First-principles data

Q: What does r2SCAN+rVV10 give for Pd2PtTe6 (C2/m)?
A: The Te 5p PDOS per atom integrated over occupied states is 4.1 and the EF-referenced center of mass of the occupied Te 5p partial DOS is -3.26 eV.

Q: What does r²SCAN give for Ba2Sr8Ir (C2/m)?
A: The Ba 5p PDOS per atom integrated over occupied states is 6.0, the EF-referenced center of mass of the occupied Ba 5p partial DOS is -14.30 eV, the Ir 5d PDOS per atom integrated over occupied states is 8.9 and the EF-referenced center of mass of the occupied Ir 5d partial DOS is -2.04 eV.

Q: What does r2SCAN+rVV10 give for C32H26N2O12 (P-1)?
A: The C 2p PDOS per atom integrated over occupied states is 2.5, the DOS-weighted average of E − E_VBM over occupied C 2p states is -5.64 eV, the H 1s PDOS per atom integrated over occupied states is 0.6, the DOS-weighted average of E − E_VBM over occupied H 1s states is -6.24 eV, the O 2p PDOS per atom integrated over occupied states is 4.4 and the DOS-weighted average of E − E_VBM over occupied O 2p states is -4.65 eV.

Q: What does r²SCAN give for Ba2IrO6 (P63mc)?
A: The Ba 5p PDOS per atom integrated over occupied states is 5.9, the EF-referenced center of mass of the occupied Ba 5p partial DOS is -11.12 eV, the Ir 5d PDOS per atom integrated over occupied states is 5.7, the EF-referenced center of mass of the occupied Ir 5d partial DOS is -6.50 eV, the O 2p PDOS per atom integrated over occupied states is 4.9 and the EF-referenced center of mass of the occupied O 2p partial DOS is -2.71 eV.

Q: What does r²SCAN give for BiVO4 (bismuth orthovanadate) (C2)?
A: The O 2p PDOS per atom integrated over occupied states is 4.8 and the DOS-weighted average of E − E_VBM over occupied O 2p states is -2.01 eV.

Task: estimate the r²SCAN result for Eu2O2Te (I4/mmm).
Answer: Te 5s PDOS per atom integrated over occupied states 1.7, EF-referenced center of mass of the occupied Te 5s partial DOS -10.23 eV, Te 5p PDOS per atom integrated over occupied states 4.4 and EF-referenced center of mass of the occupied Te 5p partial DOS -1.63 eV

Q: What does r²SCAN give for TbCu4Al8 (I4/mmm)?
A: The Tb 5d PDOS per atom integrated over occupied states is 2.7, the EF-referenced center of mass of the occupied Tb 5d partial DOS is -2.86 eV, the Cu 3d PDOS per atom integrated over occupied states is 9.7, the EF-referenced center of mass of the occupied Cu 3d partial DOS is -4.41 eV, the Al 3p PDOS per atom integrated over occupied states is 2.3 and the EF-referenced center of mass of the occupied Al 3p partial DOS is -4.44 eV.

Task: estimate the r²SCAN result for SrPtIn4 (Pmma).
Answer: Pt 5d PDOS per atom integrated over occupied states 9.0, EF-referenced center of mass of the occupied Pt 5d partial DOS -3.91 eV, In 5s PDOS per atom integrated over occupied states 1.2, EF-referenced center of mass of the occupied In 5s partial DOS -5.82 eV, In 5p PDOS per atom integrated over occupied states 2.2 and EF-referenced center of mass of the occupied In 5p partial DOS -3.44 eV

Q: What does r2SCAN+U give for Mn4SnO8 (C2/m)?
A: The O 2p PDOS per atom integrated over occupied states is 5.1 and the DOS-weighted average of E − E_VBM over occupied O 2p states is -3.07 eV.

Q: What does r²SCAN give for Nb6RuIr (Pm-3)?
A: The Nb 4d PDOS per atom integrated over occupied states is 4.2, the EF-referenced center of mass of the occupied Nb 4d partial DOS is -2.25 eV, the Ru 4d PDOS per atom integrated over occupied states is 7.2, the EF-referenced center of mass of the occupied Ru 4d partial DOS is -2.63 eV, the Ir 5d PDOS per atom integrated over occupied states is 7.7 and the EF-referenced center of mass of the occupied Ir 5d partial DOS is -3.49 eV.

Q: What does r²SCAN give for Ni3ZnGa3 (R-3m)?
A: The Ni 3d PDOS per atom integrated over occupied states is 8.9, the EF-referenced center of mass of the occupied Ni 3d partial DOS is -2.23 eV, the Zn 3d PDOS per atom integrated over occupied states is 9.9, the EF-referenced center of mass of the occupied Zn 3d partial DOS is -7.61 eV, the Ga 4s PDOS per atom integrated over occupied states is 1.2 and the EF-referenced center of mass of the occupied Ga 4s partial DOS is -7.38 eV.

Q: What does r²SCAN give for TmPd2Si2 (I4/mmm)?
A: The Tm 5d PDOS per atom integrated over occupied states is 2.1, the EF-referenced center of mass of the occupied Tm 5d partial DOS is -2.82 eV, the Pd 4d PDOS per atom integrated over occupied states is 9.3, the EF-referenced center of mass of the occupied Pd 4d partial DOS is -4.04 eV, the Si 3p PDOS per atom integrated over occupied states is 3.0 and the EF-referenced center of mass of the occupied Si 3p partial DOS is -3.82 eV.

Q: What does r²SCAN give for LaCo2SbAs (P4/nmm)?
A: The La 5d PDOS per atom integrated over occupied states is 2.3, the EF-referenced center of mass of the occupied La 5d partial DOS is -2.93 eV, the La 4f PDOS per atom integrated over occupied states is 0.2, the EF-referenced center of mass of the occupied La 4f partial DOS is -1.80 eV, the Co 3d PDOS per atom integrated over occupied states is 7.9 and the EF-referenced center of mass of the occupied Co 3d partial DOS is -1.77 eV.

Q: What does r²SCAN give for Mn2Pt9Al (P4/mmm)?
A: The Mn 3d PDOS per atom integrated over occupied states is 5.5, the EF-referenced center of mass of the occupied Mn 3d partial DOS is -2.89 eV, the Pt 5d PDOS per atom integrated over occupied states is 9.0, the EF-referenced center of mass of the occupied Pt 5d partial DOS is -3.55 eV, the Al 3p PDOS per atom integrated over occupied states is 2.1 and the EF-referenced center of mass of the occupied Al 3p partial DOS is -5.08 eV.

Task: estimate the r²SCAN result for CaLaIn4 (F-43m).
Answer: In 5p PDOS per atom integrated over occupied states 2.2 and EF-referenced center of mass of the occupied In 5p partial DOS -2.84 eV

Task: estimate the r2SCAN+rVV10 result for CsYAuTe3 (Cmcm).
Answer: Cs 5p PDOS per atom integrated over occupied states 6.0, EF-referenced center of mass of the occupied Cs 5p partial DOS -8.45 eV, Y 4d PDOS per atom integrated over occupied states 2.0, Au 5d PDOS per atom integrated over occupied states 9.7, EF-referenced center of mass of the occupied Au 5d partial DOS -3.94 eV and Te 5s PDOS per atom integrated over occupied states 1.8

Task: estimate the r²SCAN result for Ba3PtIn (C2/m).
Answer: In 5p PDOS per atom integrated over occupied states 2.8 and EF-referenced center of mass of the occupied In 5p partial DOS -0.80 eV

Task: estimate the r²SCAN result for Aurivillius-phase calcium bismuth tantalate (Cmc21).
Answer: O 2p PDOS per atom integrated over occupied states 5.0 and DOS-weighted average of E − E_VBM over occupied O 2p states -2.31 eV

Q: What does r²SCAN give for Hf2SnP (R3m)?
A: The Hf 5d PDOS per atom integrated over occupied states is 3.2, the EF-referenced center of mass of the occupied Hf 5d partial DOS is -3.04 eV, the Sn 5s PDOS per atom integrated over occupied states is 1.4, the EF-referenced center of mass of the occupied Sn 5s partial DOS is -7.80 eV, the Sn 5p PDOS per atom integrated over occupied states is 2.8 and the EF-referenced center of mass of the occupied Sn 5p partial DOS is -2.97 eV.

Task: estimate the r²SCAN result for HfPdAuGa (F-43m).
Answer: Ga 4s PDOS per atom integrated over occupied states 1.2, EF-referenced center of mass of the occupied Ga 4s partial DOS -7.18 eV, Ga 4p PDOS per atom integrated over occupied states 2.6 and EF-referenced center of mass of the occupied Ga 4p partial DOS -3.62 eV

Task: estimate the r²SCAN result for RaYbSi4N7 (P63mc).
Answer: N 2p PDOS per atom integrated over occupied states 4.5 and DOS-weighted average of E − E_VBM over occupied N 2p states -3.19 eV

Q: What does r²SCAN give for BaAgB3S6 (Cc)?
A: The Ag 4d PDOS per atom integrated over occupied states is 9.9, the DOS-weighted average of E − E_VBM over occupied Ag 4d states is -2.46 eV, the Ba 5p PDOS per atom integrated over occupied states is 6.0, the DOS-weighted average of E − E_VBM over occupied Ba 5p states is -12.40 eV, the B 2p PDOS per atom integrated over occupied states is 2.3 and the S 3p PDOS per atom integrated over occupied states is 4.5.

Q: What does r²SCAN give for Ta2InC (P63/mmc)?
A: The Ta 5d PDOS per atom integrated over occupied states is 3.9, the EF-referenced center of mass of the occupied Ta 5d partial DOS is -3.55 eV, the In 5s PDOS per atom integrated over occupied states is 1.1, the EF-referenced center of mass of the occupied In 5s partial DOS is -6.47 eV, the In 5p PDOS per atom integrated over occupied states is 2.2 and the EF-referenced center of mass of the occupied In 5p partial DOS is -3.86 eV.

Q: What does r²SCAN give for HgPdRh2O6 (Cmmm)?
A: The O 2p PDOS per atom integrated over occupied states is 4.9 and the EF-referenced center of mass of the occupied O 2p partial DOS is -4.06 eV.

Q: What does r²SCAN give for TaMnRuSi (F-43m)?
A: The Si 3p PDOS per atom integrated over occupied states is 2.9 and the EF-referenced center of mass of the occupied Si 3p partial DOS is -4.81 eV.

Task: estimate the r2SCAN+U result for Tl3Cu2CrF9 (C2/m).
Answer: Cr 3d PDOS per atom integrated over occupied states 3.9, EF-referenced center of mass of the occupied Cr 3d partial DOS -3.99 eV, F 2p PDOS per atom integrated over occupied states 5.6 and EF-referenced center of mass of the occupied F 2p partial DOS -5.42 eV

Q: What does r2SCAN+rVV10 give for NaPmTe2 (R-3m)?
A: The Pm 5d PDOS per atom integrated over occupied states is 1.9, the Te 5s PDOS per atom integrated over occupied states is 1.7, the DOS-weighted average of E − E_VBM over occupied Te 5s states is -10.13 eV, the Te 5p PDOS per atom integrated over occupied states is 4.8 and the DOS-weighted average of E − E_VBM over occupied Te 5p states is -1.69 eV.

Task: estimate the r²SCAN result for Ag6Se2F (C2/m).
Answer: Ag 4d PDOS per atom integrated over occupied states 9.9, EF-referenced center of mass of the occupied Ag 4d partial DOS -4.36 eV, Se 4p PDOS per atom integrated over occupied states 4.8, EF-referenced center of mass of the occupied Se 4p partial DOS -3.54 eV, F 2p PDOS per atom integrated over occupied states 5.7 and EF-referenced center of mass of the occupied F 2p partial DOS -4.77 eV

Task: estimate the r2SCAN+rVV10 result for C22H18N4O6 (P-1).
Answer: C 2p PDOS per atom integrated over occupied states 2.6, DOS-weighted average of E − E_VBM over occupied C 2p states -5.09 eV, H 1s PDOS per atom integrated over occupied states 0.6, DOS-weighted average of E − E_VBM over occupied H 1s states -6.25 eV, O 2p PDOS per atom integrated over occupied states 4.6 and DOS-weighted average of E − E_VBM over occupied O 2p states -3.37 eV

Q: What does r²SCAN give for AuRh(SO4)2 (C2/m)?
A: The Au 5d PDOS per atom integrated over occupied states is 9.6, the DOS-weighted average of E − E_VBM over occupied Au 5d states is -1.18 eV, the Rh 4d PDOS per atom integrated over occupied states is 7.3, the DOS-weighted average of E − E_VBM over occupied Rh 4d states is -2.51 eV, the S 3p PDOS per atom integrated over occupied states is 1.2 and the DOS-weighted average of E − E_VBM over occupied S 3p states is -8.00 eV.

Q: What does r²SCAN give for Pd14AgSn (P4/mmm)?
A: The Pd 4d PDOS per atom integrated over occupied states is 9.3, the EF-referenced center of mass of the occupied Pd 4d partial DOS is -2.44 eV, the Ag 4d PDOS per atom integrated over occupied states is 9.8, the EF-referenced center of mass of the occupied Ag 4d partial DOS is -4.22 eV, the Sn 5s PDOS per atom integrated over occupied states is 1.3 and the EF-referenced center of mass of the occupied Sn 5s partial DOS is -8.25 eV.

Task: estimate the r2SCAN+U result for Rb2TlCo2F7 (Imm2).
Answer: Rb 4p PDOS per atom integrated over occupied states 6.0, DOS-weighted average of E − E_VBM over occupied Rb 4p states -8.99 eV, Tl 6s PDOS per atom integrated over occupied states 1.9, DOS-weighted average of E − E_VBM over occupied Tl 6s states -2.31 eV, Tl 6p PDOS per atom integrated over occupied states 0.5 and DOS-weighted average of E − E_VBM over occupied Tl 6p states -3.95 eV